Computed values

baddeleyite-type HfO2, Sn_Hf-Cu_i pair, charge 0, spin 1/2, about C1 symmetry, nucleus: O with 1 Sn at 2.15 Å and 3 Hf at 2.15 to 2.23 Å, 2.15 Å from the atom with the most spin / PBEsol on HSE06 geometries (remark: this charge is never the stable one) / isotropic part of the ¹⁷O hyperfine tensor: -37.5 MHz / ¹⁷O dipolar hyperfine coupling T (A∥ = a_iso + 2T): -7.24 MHz / nuclear quadrupole coupling constant of ¹⁷O: -1.61 MHz / Voronoi atomic spin population ρ: 0.055 electrons